* interstitial H near the a-ZrO₂/a-Al₂O₃ interface, depth of 1.4 Å in amorphous Al₂O₃ from interface 2, 1 O neighbor(s) in charge state +1, 1 Zr neighbor(s) in charge state -1: HSE06 hybrid DFT (remark: one site in one model; a metastable level; the H stays a proton, with its electrons on the stack's own atoms; this method missed its lab check; includes rebonding) unrelaxed trap level (-1 → 0, initial-state geometry) above the valence band top of amorphous ZrO₂ 0.36 eV, relaxation energy after the vertical transition from charge -1 to 0 3.02 eV, mass-weighted structural difference between the equilibrium geometries in charge states 0 and -1 15.0 amu^½ Å